{"compound": "Mo2WS4Te2", "space_group": "Cm", "method": "HSE06+D3", "atomic volume [Å³ per atom]": 20.2}
{"compound": "Ti2MoNbO8", "space_group": "C222", "method": "DFT (r2SCAN)", "total magnetic moment per atom [μB/atom]": 0.25}
{"compound": "NiReMn2Y2Si4", "space_group": "I-4", "method": "vdW-DF2", "remark": "doubtful: it includes the strain energy of another functional's geometry", "heat of formation [eV per atom]": -0.45}
{"compound": "Y3CoTe", "space_group": "P21/m", "system": "(010) surface, 11.6 Å film", "method": "DFT (r2SCAN)", "surface energy [J/m²]": 1.10}
{"compound": "Y2H2BrI3", "space_group": "P3m1", "system": "neutral Li_i, 32 atoms per supercell, pure elements as reference", "method": "r2SCAN-L", "remark": "doubtful: it includes the strain energy of another functional's geometry", "E_form [eV]": 0.60}
{"compound": "RbFr4Br5", "space_group": "Immm", "system": "(001) slab, film thickness 12.8 Å", "method": "hybrid DFT (HSE06)", "mean nearest-neighbor separation [Å]": 3.635, "film thickness (nucleus to nucleus) [Å]": 10.34, "smallest interatomic separation [Å]": 3.591}
{"compound": "InGeTe3", "space_group": "P-31m", "system": "ultrathin sheet, layer number N = 1", "method": "rVV10", "E_vac − E_CBM [eV]": 4.66}
{"compound": "ordered Sn0.5Ge0.5S0.5Se1.5", "space_group": "C2/m", "system": "neutral Sn_S, 24 atoms per supercell, pure elements as reference", "method": "vdW-DF3-opt1", "remark": "doubtful: it includes the strain energy of another functional's geometry", "E_form [eV]": 0.29}
{"compound": "Zn3BeS2Se2", "space_group": "R3m", "system": "(11-20) slab, film thickness 3.8 Å", "method": "hybrid DFT (HSE06)", "surface energy [J/m²]": 0.30}
{"compound": "BaSrCl4", "space_group": "R-3m", "method": "hybrid DFT (HSE06)", "calculated lowest direct bandgap [eV]": 6.801}
{"compound": "ZnCu2I4", "space_group": "I-42m", "system": "(101) slab, film thickness 15.9 Å", "method": "hybrid DFT (HSE06)", "surface energy [J/m²]": 0.07}
{"compound": "GaCuPt4", "space_group": "C2/m", "method": "DFT (PBEsol)", "heat of formation [eV per atom]": -0.33}